Calculated properties

WV5N6 in P-62m, no. 189 by vdW-DF-cx (remark: doubtful: it includes the strain energy of another functional's geometry) => formation energy -1.50 eV per atom
CaLa2ZrO6 in R3 by SevenNet-l3i5 (machine-learned potential) => formation energy -3.34 eV per atom
WPd3S3Se2 in Cm, no. 8 by r2SCAN => formation energy -0.12 eV per atom
WTi3N4 in Pmm2 by LDA (remark: doubtful: it includes the strain energy of another functional's geometry) => formation energy -1.89 eV per atom
CdMgSe2 in R3m, no. 160 by HSE06 => formation energy -1.08 eV per atom
KAlSnO4 in I-4 by HSE06 => formation energy -2.15 eV per atom
KAs3 in I4/mcm by LDA (remark: doubtful: it includes the strain energy of another functional's geometry) => formation energy 0.25 eV per atom
Ti3In in P4/mmm by r2SCAN => formation energy -0.14 eV per atom
GaAl3GeSb2Te in Cm, no. 8 by HSE06 => formation energy -0.27 eV per atom
LaSiGe in P6/mmm by BLYP (remark: doubtful: it includes the strain energy of another functional's geometry) => formation energy -0.45 eV per atom
AlYCd in P63/mmc, no. 194 by PBEsol => formation energy -0.42 eV per atom
Mo5S2Se6Te2 in P3m1 by LDA (remark: doubtful: it includes the strain energy of another functional's geometry) => formation energy -0.42 eV per atom
Ga3In2Sb3As2 in R3m, no. 160 by rev-vdW-DF2 => formation energy -0.13 eV per atom
chalcopyrite cadmium silicon diarsenide by r2SCAN => formation energy -0.20 eV per atom [measured: formation enthalpy -74.5 kJ/mol]
Zn2Hg4S3Se3 in P3m1, no. 156 by r2SCAN => formation energy -0.42 eV per atom
Hg3MgSeTe3 in Cm, no. 8 by PBEsol => formation energy -0.31 eV per atom
Au3CuBa4 in P-6m2, no. 187 by PBEsol => formation energy -0.46 eV per atom
TaNb2VC4 in Pmmm, no. 47 by r2SCAN-L => formation energy -0.61 eV per atom
ZrVS3Se in Cm, no. 8 by MACE-MPA-0 (machine-learned potential) (remark: doubtful: it includes the strain energy of another functional's geometry) => formation energy -1.08 eV per atom
Al4NPAs2 in Pm, no. 6 by LDA (remark: doubtful: it includes the strain energy of another functional's geometry) => formation energy -0.62 eV per atom
Zn2Pt4ScYSr2 in C222, no. 21 by r2SCAN+rVV10 => formation energy -0.91 eV per atom
V3WC4 in Pmm2, no. 25 by HSE06 => formation energy -0.13 eV per atom
Mg2Sr2SiGe in P4mm, no. 99 by optB88-vdW => formation energy -0.49 eV per atom
AlWNb2C2 in P63mc, no. 186 by N12 => formation energy -0.48 eV per atom